molybdenum triboride (MoB3) (R-3m, No. 166); r2SCAN meta-GGA; relative change in cell parameter a (%) for a relative volume change of 1% 0.28; percent expansion of the c axis for 1% volume expansion 0.43
Ta4Nb4Ru (I4/mmm); PBEsol+SOC; plasma frequency 5.6 eV; rms Fermi velocity 0.46 ×10⁶ m/s; logarithmic average phonon frequency ω_log 16 meV; Allen–Dynes root-mean-square phonon frequency ω_2 19 meV; EPC constant λ × second moment of the phonon energy ⟨ω²⟩ 220 meV²; energy below which phonons contribute 50% of the EPC constant λ 18 meV
Ba2CaTeO6 (Fm-3m, No. 225), free holes; HSE06+SOC; (S²σ/τ)_max at T = 300 K 33 ×10¹⁰ W/(m K² s); (S²σ/τ)_max at T = 600 K 54 ×10¹⁰ W/(m K² s); (S²σ/τ)_max at T = 900 K 61 ×10¹⁰ W/(m K² s)
Rb2S3 (Cmc21), electrons; r²SCAN+SOC; (S²σ/τ)_max at T = 300 K 5.9 ×10¹⁰ W/(m K² s); (S²σ/τ)_max at T = 600 K 16 ×10¹⁰ W/(m K² s); (S²σ/τ)_max at T = 900 K 27 ×10¹⁰ W/(m K² s)
Ba2SrBN3 (P4/mmm, No. 123); r2SCAN meta-GGA; theoretical VBM–CBM gap 1.13 eV
CuCoAs2O7 (P1, No. 1); r²SCAN+U and HSE06 (remark: signs depend on the cell's orientation); piezoelectric coefficient d21 -0.5 pC/N; piezoelectric coefficient d22 1.2 pC/N; piezoelectric coefficient d23 1.5 pC/N; piezoelectric coefficient d24 -4.9 pC/N; piezoelectric coefficient d25 6.1 pC/N; piezoelectric coefficient d26 0.1 pC/N
TbAgTe2 (P-42_1m, No. 113); r²SCAN+rVV10; c_v at 298 K 0.187 J g⁻¹ K⁻¹
AgMg2InS4 (I-42m, No. 121); r2SCAN meta-GGA; ordinary index of refraction n_o (E ⊥ c) 2.206; refractive index for polarisation parallel to the c-axis 2.176
LaSc3S6 (P2_1/m, No. 11), absolute temperature 300 K; r2SCAN meta-GGA; phonon frequency at 50% of cumulative κ_lat (grain size 100 nm) 78 cm^-1; phonon frequency at 90% of cumulative κ_lat (grain size 100 nm) 189 cm^-1
BaCuF5 (Immm, No. 71); r2SCAN meta-GGA; electron Fröhlich parameter α_e 12.8; average longitudinal optical (LO) phonon energy 30 meV
Ga3AlO6 (R-3, No. 148), free holes; HSE06+SOC; Seebeck coefficient S at T = 900 K and doping concentration 1e+18 cm⁻³ 863 μV/K; Seebeck coefficient S at T = 900 K and doping concentration 1e+19 cm⁻³ 665 μV/K; Seebeck coefficient S at T = 900 K and doping concentration 1e+20 cm⁻³ 466 μV/K; Seebeck coefficient S at T = 900 K and doping concentration 1e+21 cm⁻³ 271 μV/K
praseodymium oxybromide (PrOBr) (P4/nmm, No. 129); HSE06 hybrid DFT; electronic dielectric constant 4.13; refraction index 2.03; Δn 0.086; reflectivity below the band gap 0.116; high-frequency polarizability α_∞ 7.90 Å³ per formula unit